## bare, siloxane-bridged (0001) surface of α-quartz SiO2, reaction ZrCl4 → ZrCl3* + Cl* (dissociative adsorption), slab area 1.44 nm² per cell
HSE06-D3(BJ)//r²SCAN+rVV10 results
remark: one edge is a state of the slab's back
theoretical band gap of the thin slab before the reaction step (surface states included): 7.71 eV
position of the slab's highest filled level on the vacuum scale prior to the reaction step: -9.72 eV
slab LUMO energy relative to vacuum before the reaction step: -2.01 eV
theoretical band gap of the thin slab at the transition state (surface states included): 5.73 eV

## bilayer of ZrSSe (S-Zr-Se from the bottom) in AbC AbC stacking, stacking notation starts at the bottom, capitals mark anions
r²SCAN+rVV10 results
remark: not checked against measurements
vacuum-aligned VBM at Γ (upper-side vacuum): -6.260 eV
contribution of layer 1 from the bottom to the valence band maximum: 19 %
contribution of layer 2 from the bottom to the valence band maximum: 81 %
E_CBM(M) − E_vac (top side): -5.279 eV
contribution of layer 1 from the bottom to the conduction band minimum: 74 %
contribution of layer 2 from the bottom to the conduction band minimum: 26 %